| compound | system | method | remark | mean bond length of Ti [Å] | shortest bond of Ti [Å] | effective coordination number of Ti | largest displacement of Ti from its ideal site [Å] | largest displacement of O from its ideal site [Å] |
|---|---|---|---|---|---|---|---|---|
| anatase TiO2 | (101) film at 0% biaxial strain, space group I41/amd | r2SCAN+rVV10 | not checked against measurements | 1.945 | 1.929 | 6 | 0.00 | 0.00 |